crystal, symmetry, functional, electron density-of-states effective mass [m₀], 300 K effective density of conduction-band states N_C [per cm³], E(next same-spin CB) − E(lowest CB) [eV], hole effective mass m_p* [m₀], hole density-of-states effective mass [m₀], N_v at room temperature [per cm³]
Sr2TaMoO6, I4/m, r2SCAN+U, 1.6, 5.1e+19, 0.50, 3.3, 5.6, 3.3e+20